Computed values

PBEsol ΔSCF on r2SCAN+rVV10 geometries gives a C atom (in C10H10Y; bonded to H, 2 C and Y; one of 10 alike) of the adsorbed product of the step O-H* + YCp3 → O-Y(C5H5)2* + CpH on (101) surface of α-cristobalite SiO₂ with a single-silanol density of 4.9 nm⁻² (coverage 0.61 per nm²) (remark: not checked against measurements; the product may have lower forms) a core-level C 1s binding-energy shift (relative to C bonded to H, 2 C and Y in gaseous YCp3) of -0.35 eV.
r²SCAN gives cubic cobalt disilicide (space group Fm3̄m, no. 225) (fluorite-type structure, in shear on (111) along [11-2], other stresses relaxed) (remark: past the first instability in r2SCAN) a strain energy at 21% shear strain of 136.1 meV atom⁻¹, a strain energy at 24.5% shear strain of 184.5 meV atom⁻¹, a strain energy at 28% shear strain of 237.5 meV atom⁻¹, a strain energy at 31.5% shear strain of 294.6 meV atom⁻¹, a strain energy at 33.2% shear strain of 324.2 meV atom⁻¹ and a strain energy at 35% shear strain of 353.3 meV atom⁻¹.
ωB97M(2) with measured sublimation enthalpies predicts that the reaction Pt(CH3)2(cod)(g) + 10 (CH3)2NNH2(g) → Pt(s) + 10 CH3NCH2(g) + 10 HCN(g) + 19 H2(g) (cod: 1,5-cyclooctadiene) (remark: the same calculation in ωB97M-V missed its lab check) has an enthalpy of reaction at 298 K of 13.36 eV.
PBEsol ΔSCF on r2SCAN+rVV10 geometries predicts that a surface O atom (bonded to 2 Ta, and to Hf of the adsorbate; 1.7 Å below the adsorbate-free surface's top heavy atom) beside the adsorbed product of the step O-Hf(NEtMe)3* + H2O → O-Hf(NEtMe)2(OH)* + HNEtMe (earlier: Hf(NEtMe)4 binds at O-H and loses NEtMe as HNEtMe) on amorphous Ta₂O₅ surface at a coverage of 4.7 OH per nm² (coverage 0.79 per nm²) (remark: its lab check passed, but had no case like this; one small patch, and a learned potential made the glass; the surface is metastable, as it has a lower form; the product may have lower forms) has an E_B(O 1s) (adsorbate-free surface E_vac = 0, calibrated to one experimental line) of 535.20 eV and a ΔBE(O 1s) vs. the substrate peak of -0.14 eV.
RPBE predicts that a silicon dangling bond back-bonded to three silicon atoms near the interface of Al₂O₃ with Si(001) (0.5 Å into the Si from interface 2, the lower (001) face of Si against Al2O3, total charge 0, reaction: among the atoms of Si• + HCl, a step that breaks O-H) (remark: one path at one site in one model; a more direct path may be much lower; more than one step, with one saddle converged; not checked against measurements) has a transition-state energy, E_TS, with the bare neutral dangling bond and HCl in the gas phase as the energy zero of 1.35 eV.
r²SCAN gives Fe incorporated on the Si sublattice in tetragonal zirconium(IV) silicate (space group I4₁/amd, no. 141) a local magnetic moment on the Fe atom in charge state +1, within its PAW sphere of 2.30 μB, a local magnetic moment on the Fe atom in charge state 0, within its PAW sphere of 3.12 μB, a local magnetic moment on the Fe atom in charge state -1, within its PAW sphere of 3.96 μB and a local magnetic moment on the Fe atom in charge state -2, within its PAW sphere of 3.47 μB.
ωB97M-V/SMD//B3LYP-D4 predicts that the aqueous reaction Si(OH)₃-OH + H₃O⁺ (acid hydrolysis of the Si-O bond) (no further explicit waters, etchant at 1 mol/L, associative path) (remark: this method missed its lab check; with so few waters the barrier may be far off) has a Gibbs energy of activation at 25 °C taken as the largest increase from the reactants or any preceding minimum of 46.2 kJ/mol, a log10 of the pseudo-first-order Eyring rate constant per bond in s⁻¹ at 25 °C and 1 mol/L etchant of 4.7 and a decimal logarithm of the second-order Eyring rate coefficient per bond in dm³ mol⁻¹ s⁻¹ at 25 °C and infinite dilution of 4.9.
rev-vdW-DF2 predicts that a bilayer of GaSe-type Ga2SSe (Se-Ga-Ga-S from the bottom) on GaSe-type Ga2SSe (S-Ga-Ga-Se from the bottom) in AbbA AccA stacking (sites lettered from the bottom, anions in capitals) (remark: not checked against measurements; sensitive to the choice of valence shells) has an E − E(AbbA BaaB) of 61.20 meV per unit cell and a distance from the top atomic plane of the lower layer to the bottom atomic plane of the upper layer of 3.843 Å.
PBEsol gives the band of the rock of CH3 bonded to Si (mixed with the antisymmetric Si-C stretch of CH3 bonded to Si; the lower in wavenumber of 2 such; 2 modes per cell) at the reacting site after the step SiMe3(NMe2) → SiMe3* + NMe2* on adsorbate-free (1̄11) face of monoclinic-phase ZrO₂ (1.3 nm² cell) (remark: not checked against measurements; the product may have lower forms) a per-cell infrared absorption intensity for light polarized normal to the surface of 0.6 km/mol.
optB88-vdW//rev-vdW-DF2 predicts that the elementary step RhCl(CO)₂* → RhCl(CO)* + CO* over Rh(211) in the presence of 7.5 preadsorbed CH₃ species per nm² (1.07 nm² cell) (remark: the same calculation in rev-vdW-DF2 missed its lab check on clean surfaces' barriers; the layer rearranges into a higher form than its reference, and a lower one may exist) has an activation energy from the adsorbed reactant of 0.45 eV, a TS energy vs. gas-phase reactant of -1.25 eV and a change in apparent activation energy relative to the clean surface, both measured from the gas phase of 3.02 eV.
DD-RSH-CAM predicts that Sc incorporated on the Zr sublattice in ordered Hf₀.₅Zr₀.₅O₂ (space group Cmmm, no. 65) (remark: less sure for a partly filled d or f shell; the carriers may be the host's own; a charge may not be stable; this method missed its lab check) has a charge-state transition level (+1/0) referenced to the VBM of 1.06 eV and a charge-state transition level (+1/0) under the CBM of 5.46 eV.
rev-vdW-DF2 gives the reaction N2H4* → 2 NH2* on Ru(0001) precovered with 1.3 cod per nm² (1.59 nm² cell, cod: 1,5-cyclooctadiene) a d(N–N) at the saddle point for the bond being cleaved of 1.87 Å, a magnitude of the TS imaginary frequency with the slab atoms held fixed of 407 cm^-1, a net adsorbate charge at the transition state from Bader analysis of -0.15 e and a ZPVE correction to the forward barrier height of -0.10 eV.